Compound, Symmetry, System, Theory, Result
NaLiTlSb, R3m, -, r²SCAN, "ρ 5.063 g/cm3; mean nearest-neighbour distance 2.980 angstrom; lattice parameter a 4.692 angstrom; ⟨dNN⟩ (Na site, 11-fold coordination) 3.514 angstrom"
Cu3Au-type PtNi3, -, under biaxial strain of +1.5% in the (001) plane, r²SCAN, ρ 12.79 g/cm3; mean nearest-neighbour distance 2.560 angstrom; smallest first-neighbour distance of platinum 2.560 angstrom; longest Pt–neighbour distance in the first coordination sphere 2.600 angstrom; lattice strain Δd/d0 of the (001) planes -1.654 %
As3AlN3P, P3m1, -, r²SCAN, ρ 3.806 g/cm3; mean nearest-neighbour distance 2.064 angstrom; lattice parameter a 3.322 angstrom; unit-cell edge length c 14.83 angstrom; d_avg (As site to first-shell neighbours) 2.225 angstrom
cubic KTaF6, "Fm-3m, No. 225", -, r²SCAN, ρ 2.943 g/cm3; mean nearest-neighbour distance 1.999 angstrom; lattice parameter a 9.102 angstrom; closest interatomic contact involving tantalum 1.907 angstrom
orthorhombic ordered PbSe0.25S0.5Te0.25, "Cmmm, No. 65", -, HSE, ρ 7.763 g/cm3; mean nearest-neighbour distance 3.055 angstrom; lattice parameter a 8.728 angstrom; length of lattice vector b 12.35 angstrom; unit-cell edge length c 4.364 angstrom; avg. distance from Se to its 6 NNs 3.024 angstrom
BaSrLa4Mg2O10, I422, -, r²SCAN, "ρ 6.013 g/cm3; mean nearest-neighbour distance 2.200 angstrom; lattice parameter a 6.875 angstrom; unit-cell edge length c 11.56 angstrom; ⟨dNN⟩ (Mg site, 4-fold coordination) 1.938 angstrom"
cubic MnCo, "Pm-3m, No. 221", -, r²SCAN, "ρ 8.245 g/cm3; mean nearest-neighbour distance 2.460 angstrom; lattice parameter a 2.841 angstrom; ⟨dNN⟩ (Co site, 8-fold coordination) 2.460 angstrom"
Li2V2Se5S, P1, -, HSE, ρ 3.503 g/cm3; mean nearest-neighbour distance 2.263 angstrom; lattice parameter a 6.712 angstrom; length of lattice vector b 6.688 angstrom; unit-cell edge length c 6.971 angstrom; average nearest-neighbor distance for selenium atoms 2.267 angstrom